* Yb2AlGe2 (ytterbium aluminum germanide) [P4/mbm]: r2SCAN meta-GGA net moment 0.00 μB per atom
* CuCrF6 [P21/c]: r2SCAN+U calculated band gap 0.63 eV
* CoFe3O6 (cobalt iron oxide) [P1]: r2SCAN+U density 4.95 g/cm³
* BaNi2Sb2 (barium nickel antimonide) [P4/nmm]: r2SCAN meta-GGA bulk modulus 75 GPa
* Sr2FeOsO6 (strontium iron osmium oxide) [P-1]: PBE+U calculated least direct gap 0.64 eV
* Rb2NiPdF6 [R-3m], transition: Néel: r2SCAN+U linear response, Monte Carlo Néel temperature by linear response 454 K
* Y2GeS4 [Fd-3m]: r2SCAN meta-GGA energy of formation -1.71 eV per atom
* Ra2AcBiO6 (radium actinium bismuth oxide) [C2/m]: r2SCANh calculated least direct gap 3.77 eV, density 9.03 g/cm³, energy above competing phases -76 meV/atom